Calculated properties

| Formula | Case | Theory | Remark | Energy of the initial state with respect to a lone neutral passivated site and a free HCl molecule [eV] |
|---|---|---|---|---|
| a Ga dangling bond (backed by three N) near the interface of SiO2 on the polar faces of Al0.25Ga0.75N | 0.6 Å into the Al0.25Ga0.75N from interface 1, the metal face, (0001), of Al0.25Ga0.75N against SiO2, total charge 0, reaction: among the atoms of Ga-H + HCl, a step that breaks Ga-O, Ga-H and Cl-H and forms Al-Cl and H-H | RPBE | one path at one site in one model; an end point may not be fully relaxed; may include a change elsewhere in the stack; not checked against measurements | 1.64 |